Simulation summary

Formula, System, Functional, Remark, Result
clean ruthenium (0001) surface, "reaction Hf(NMe2)4 → Hf(NMe2)3* + NMe2* (Hf(NMe2)4 = tetrakis(dimethylamido)hafnium) at a full inhibitor layer of 1-octanethiol (bound by OctSH → C8H17S* + ½ H2; 5.7 per nm²), 1.57 nm² slab cell, gas phase at 10 Pa", transition-state theory on r2SCAN+rVV10, "not checked against measurements; from a constrained structure, not a true saddle; with estimated vibrations", log10 of the prefactor of the reaction from the adsorbed state in s⁻¹ (250 °C) 8.6; log10 of the rate constant of the reaction from the adsorbed state in s⁻¹ (250 °C) -83.5
"TiN (100), bare", "reaction Mo(CO)6 → Mo(CO)5* + CO* at a full inhibitor layer of butyltrihydroxysilane (bound by Si(nBu)(OH)3 → SiC4H11O3* + ½ H2; 5.6 per nm²), 1.78 nm² slab cell, gas phase at 10 Pa", transition-state theory on r2SCAN+rVV10, "not checked against measurements; a structure isn't fully relaxed; a surface atom is drawn up, over an unknown barrier; from a constrained structure, not a true saddle; its electronic state is in doubt; with estimated vibrations", log10 of the prefactor of the reaction from the adsorbed state in s⁻¹ (250 °C) 10.6; log10 of the rate constant of the reaction from the adsorbed state in s⁻¹ (250 °C) -81.9
clean copper (111) surface, "reaction [C4H10O3P]* + Ru(tmm)(CO)3 → [C4H10O3P]Ru(tmm)(CO)2* + CO (Ru(tmm)(CO)3 = tricarbonyl(trimethylenemethane)ruthenium) at a full inhibitor layer of butylphosphonic acid (bound by BuPO3H2 → PC4H10O3* + ½ H2; 5.4 per nm²), 1.48 nm² slab cell, gas phase at 10 Pa", transition-state theory on r2SCAN+rVV10, "not checked against measurements; from a constrained structure, not a true saddle; with estimated vibrations", log10 of the prefactor of the reaction from the adsorbed state in s⁻¹ (250 °C) 12.6; log10 of the rate constant of the reaction from the adsorbed state in s⁻¹ (250 °C) -42.4
bare W(110), "reaction SiH(NMe2)3 → SiH(NMe2)2* + NMe2* (SiH(NMe2)3 = tris(dimethylamino)silane) at a full inhibitor layer of butanethiol (bound by BuSH → C4H9S* + ½ H2; 6.1 per nm²), less one molecule per cell,, 1.48 nm² cell, gas at 10 Pa", transition-state theory on r2SCAN+rVV10, "not checked against measurements; from a constrained structure, not a true saddle; the inhibitors move aside, over an unknown barrier; the reference layer relaxed to a lower form; with estimated vibrations", log10 of the prefactor of the reaction from the adsorbed state in s⁻¹ (250 °C) 10.3; log10 of the rate constant of the reaction from the adsorbed state in s⁻¹ (250 °C) -32.9
amorphous HfO2 with 6.7 OH per nm², "reaction O-H* + Hf(NMe2)4 → O-Hf(NMe2)3* + HNMe2 (Hf(NMe2)4 = tetrakis(dimethylamido)hafnium) at a full inhibitor layer of isopropanol (bound by iPrOH + OH* → C3H7O* + H2O; 5.0 per nm²), 1.19 nm² cell, gas at 10 Pa", transition-state theory on r2SCAN+rVV10, "not checked against measurements; from a constrained structure, not a true saddle; one patch of a glass that a learned potential made; with estimated vibrations", log10 of the prefactor of the reaction from the adsorbed state in s⁻¹ (250 °C) 9.9; log10 of the rate constant of the reaction from the adsorbed state in s⁻¹ (250 °C) -30.3
clean molybdenum (110) surface, "reaction MoF6 → MoF4* + F* + F* at a full inhibitor layer of ethanol (bound by EtOH → C2H5O* + ½ H2; 5.9 per nm²), less one molecule per cell,, 1.54 nm² slab cell, gas phase at 10 Pa", transition-state theory on r2SCAN+rVV10, "not checked against measurements; the inhibitors move aside, over an unknown barrier; the reference layer relaxed to a lower form; with estimated vibrations", log10 of the prefactor of the reaction from the adsorbed state in s⁻¹ (400 °C) 13.2; log10 of the rate constant of the reaction from the adsorbed state in s⁻¹ (400 °C) 6.7
"wz-CoO(0001) with 5.7 bridging OH nm⁻², as a model of the native oxide on cobalt", "reaction Ru(tmm)(CO)3 → Ru(tmm)(CO)2* + CO (Ru(tmm)(CO)3 = tricarbonyl(trimethylenemethane)ruthenium) at a full inhibitor layer of aniline (bound by aniline + OH* → C6H6N* + H2O; 3.6 per nm²), 1.40 nm² slab cell, gas phase at 10 Pa", transition-state theory on r2SCAN+rVV10, "not checked against measurements; from a constrained structure, not a true saddle; with estimated vibrations", log10 of the prefactor of the reaction from the adsorbed state in s⁻¹ (250 °C) 13.0; log10 of the rate constant of the reaction from the adsorbed state in s⁻¹ (250 °C) -10.6
distorted bare cubic TaN(100) surface, "reaction Mo(PhEt)2 → C16H19Mo* + H* (by C-H scission, with the H going to the surface's N; Mo(PhEt)2 = bis(ethylbenzene)molybdenum), 1.54 nm² slab cell, gas phase at 10 Pa", transition-state theory on r2SCAN+rVV10, this method missed its lab check on sticking probabilities; a higher saddle may lie on the way; a structure isn't fully relaxed; the adsorbed molecule has a nearly broken bond; the ideal slab's distortion is peculiar to this cell; with estimated vibrations, log10 of the prefactor of the reaction from the adsorbed state in s⁻¹ (250 °C) 13.9; log10 of the rate constant of the reaction from the adsorbed state in s⁻¹ (250 °C) 7.7
α-cristobalite SiO2(101) surface with 4.9 OCH3 groups per nm², "reaction MoOCl4 → MoOCl4* (with its Mo=O added across a bond of the surface's Si, which opens), 1.63 nm² slab cell, gas phase at 10 Pa", transition-state theory on r2SCAN+rVV10, this method missed its lab check on sticking probabilities; with estimated vibrations, log10 of the prefactor of the reaction from the adsorbed state in s⁻¹ (250 °C) 11.8; log10 of the rate constant of the reaction from the adsorbed state in s⁻¹ (250 °C) -17.1
"NH2/NH-terminated amorphous Si3N4 (4.3 NH2/nm², 4.3 NH/nm²)", "reaction [C6H12BO2]* + Ru(tmm)(CO)3 → [C6H12BO2]Ru(tmm)(CO)2* + CO (Ru(tmm)(CO)3 = tricarbonyl(trimethylenemethane)ruthenium) at a full inhibitor layer of pinacolborane (bound by HBpin + H* → BC6H12O2* + H2; 1.7 per nm²), less one molecule per cell,, 1.16 nm² slab cell, gas phase at 10 Pa", transition-state theory on r2SCAN+rVV10, not checked against measurements; its edge-sharing tetrahedra may be unusually reactive; one patch of a glass that a learned potential made; the slab has a lower form; with estimated vibrations, log10 of the prefactor of the reaction from the adsorbed state in s⁻¹ (250 °C) 13.6; log10 of the rate constant of the reaction from the adsorbed state in s⁻¹ (250 °C) -6.0